Calculated properties

| Compound | Symmetry | Case | Functional | Remark | Result |
|---|---|---|---|---|---|
| TaPt intermetallic | P4/nmm, no. 129 | - | DFT (r2SCAN) | - | heat of formation -0.68 eV atom⁻¹ |
| W₂SeSTe₂ | Pm, no. 6 | - | rVV10 | - | volume 23.2 Å^3/atom |
| copper germanium telluride | Imm2, no. 44 | -2.25% uniaxial deformation along [001] | hybrid DFT (HSE06) | - | computed bandgap 0.00 eV |
| ZrZnSb2 | Amm2 | on the lattice of ZrAlSb2 | SCAN | - | density of states within about 0.2 eV of the Fermi energy 0.587 states/eV per atom |
| Al5AsSb4 | R3m | - | DFT-PBEsol | - | transverse elastic wave velocity in the polycrystal 2.702 km s⁻¹; elastic-constant Debye temperature TD 295.2 K |
| AgY₂AsTe₂ | I4̄m2, no. 119 | - | DFT-PBEsol | without LO-TO splitting | ω_max(Γ) 201 cm-1 |
| La₂CoGe (lanthanum cobalt germanide) | R3m, no. 160 | - | DFT (r2SCAN) | without LO-TO splitting | ω_max(Γ) 222 cm-1 |
| RuWCN | Amm2, no. 38 | - | DFT-PBEsol | without LO-TO splitting | ω_max(Γ) 678 cm-1 |